First-principles data

DFT (PBEsol) predicts that interstitial sodium diffusion in baddeleyite-type HfO$_{2}$ (path: the lowest for long-range travel within one plane, charge +1) (remark: a rival form or path lies close; not checked against measurements) has a minimum eigenvalue of ΔP$_{ij}$ = P$_{ij}$(saddle) − ⟨P$_{ij}$(ground state)⟩, averaged over orientations, P being the elastic dipole tensor (positive for expansion) of -4.4 eV, a middle principal value of the elastic dipole difference between the transition state and the orientational average of the ground state, positive for expansion of 8.7 eV and a maximum eigenvalue of the elastic dipole difference P$_{saddle}$ − ⟨P$_{gs}$⟩, with ⟨ ⟩ the average over orientations (positive = expansive) of 12.7 eV.